Simulation summary

crystal, space group, method, electron effective mass [mₑ]
RbBiSe₂, R3̄m, r2SCAN+rVV10, 0.22
RhBrCl₂, C2/m, r2SCAN+rVV10, 1.80
Li2SrMnCl6, R3, r2SCAN+U, 18.00
BaYAuSe₂S, Cmcm, r2SCAN+rVV10, 0.76
NaTl₂GaBr₄, P2/m, r2SCAN+rVV10, 0.34
Tl₂Sr₂NpO₆, C2/m, r²SCAN, 3.50
RbAu₃S₂, P3̄m1, r2SCAN+rVV10, 0.38
RaSrCrAmO6, C2/c, r2SCAN+U, 2.40
TlSn₂SbO₈, Cmmm, r²SCAN, 0.18
Y2ZrSe5, Cmcm, r2SCAN+rVV10, 1.10
BaSn₂IF₅, Pmma, r²SCAN, 0.51
CoSnS, P2₁/c, r²SCAN, 1.40
RbSeO₂Cl, P2₁/m, r²SCAN, 0.65
C₄H₇I₂NS₂, Cc, r2SCAN+rVV10, 13.00
Cs₄Rb₂ZnFeO₅, Cm, r2SCAN+U, 0.45
BaWN₃, P1, r²SCAN, 1.40
C₄H₂₁NO₆, P2₁/m, r2SCAN+rVV10, 0.88
KLiGeCl₄, P2₁/m, r2SCAN+rVV10, 0.85
Rb₃ZnMn₂F₉, P3̄m1, r2SCAN+U, 0.49
AgPtO₂, P2/m, r²SCAN, 0.63
ZnCoSnO4, Imma, r2SCAN+U, 0.28
SrCu4S3, Cmcm, r²SCAN, 0.31
La₂HfO₅, Pnma, r²SCAN, 0.62
LiN₃·H₂O, P6₃/mcm, r²SCAN, 1.10
RbAg₂PSe₃S, Cm, r2SCAN+rVV10, 0.21
GeO₂, C222₁, r²SCAN, 0.48
RbGeCl₂F, P2₁/m, r2SCAN+rVV10, 3.10
C12H12CoN10O2, Aea2, r2SCAN+rVV10, 8.30
Ca₆Mg₅Al₂Si₁₁O₃₆, P1, r²SCAN, 0.47
LiGaVO4, C2/m, r2SCAN+U, 3.30
AgCl₂, C2/m, r2SCAN+rVV10, 4.10
RbAs₂F₇, P1, r²SCAN, 3.00